Computed values

[transition-state theory on rev-vdW-DF2//r2SCAN+rVV10] otherwise passivated Si(001)-(2×1):H surface, reaction SnH3* + H* → SnH2* + H2(g) (elimination from an adsorbed fragment; the group's H leaves with the other site's H) at the two atoms of one dimer (Si-SnH3 and Si-H), 2.36 nm² supercell (remark: not checked against measurements; its electronic state is in doubt): log10 of the first-order rate constant for barrier crossing in 1/s at 400 °C = 0.3, log10 of the first-order rate constant for barrier crossing in 1/s at 600 °C = 3.5, log10 of the first-order rate constant for barrier crossing in 1/s at 800 °C = 5.6, log10 of the first-order rate constant for barrier crossing in 1/s at 1000 °C = 7.0
[transition-state theory on HSE06-D3(BJ)//r2SCAN+rVV10] α-cristobalite SiO2(101) with 4.9 single silanols per nm², reaction O-WF5* + H2Se → O-WF4(SeH)* + HF (co-reactant's ligand exchange; following O-H* + WF6 → O-WF5* + HF; the grafted W is bonded to one O of the surface), 1.63 nm² cell (remark: r2SCAN+rVV10 missed its lab check on barriers; a higher saddle may lie on the way): log10 surface reaction rate constant (s⁻¹, from the adsorbed state, 300 °C) = 0.9, log10 surface reaction rate constant (s⁻¹, from the adsorbed state, 400 °C) = 2.1